DFT results

Calculations on a 3-atom Re cluster on bare GaN(10-10) (unreacted with the surface) with rev-vdW-DF2 (remark: the same calculation in r2SCAN+rVV10 missed its lab check) yield an energy of the non-flat (heaped or upright) geometry referenced to the flat-lying geometry of 0.29 eV.

With DFT-r2SCAN, we obtain for an In atom (bonded to 6 O; 3.59 Å from the defect) at interstitial H (charge -1; as a hydroxyl; nearest metals Zn at 2.4 Å, Zn at 2.4 Å, Zn at 2.5 Å, Zn at 2.8 Å and In at 2.9 Å) in amorphous indium gallium zinc oxide with an atomic ratio of In:Ga:Zn = 1:1:2 (remark: not checked against measurements; a learned potential made the glass; it may ionize in a larger cell; metals trap two of the electrons, and in HSE06 such forms are almost never as stable as charge +1; includes a lasting rearrangement of the glass; without the cell's charged background, about 0.2 eV higher per unit of positive charge; with the core hole its sign may differ) an In 1s XPS binding energy shift (initial-state approximation) referenced to the mean of all In sites in the defect-free film of -0.15 eV and an initial-state In 1s core-level shift (CLS) from the same atom's binding energy in the pristine structure of -0.02 eV.

Calculations on an N dangling bond (backed by two Si) near the interface of Si3N4 on the polar faces of GaN (2.7 Å into the amorphous Si3N4 from interface 1, the Ga face, (0001), of GaN against Si3N4, total charge 0, reaction: N-H + H′2 → N-H′ + HH′) with HISS (remark: one path at one site in one model; more than one step, with one saddle converged; only one step of a longer route, starting from an intermediate; not checked against measurements) yield an energy barrier from the initial state to the transition state of 1.42 eV.

With DFT-HSE06, we obtain for an In monovacancy near the interface of Al2O3-capped, As-terminated In0.5Ga0.5As(001) (interface 2 (lower, As-terminated In0.5Ga0.5As (001) vs Al2O3), 5.4 Å into In0.5Ga0.5As, site with 4 As bonds) (remark: one site in one model; one charge is only metastable; this method missed its lab check; includes rebonding) a defect transition level above the valence band of In0.5Ga0.5As for charge -2 → -1, without lattice relaxation after the transition of 0.10 eV, an energy gained by relaxing the defect in charge state -1 from the geometry of charge state -2 of 0.98 eV and a mass-weighted atomic displacement on charge capture or emission, ΔQ (-1/-2) of 12.2 amu^½ Å.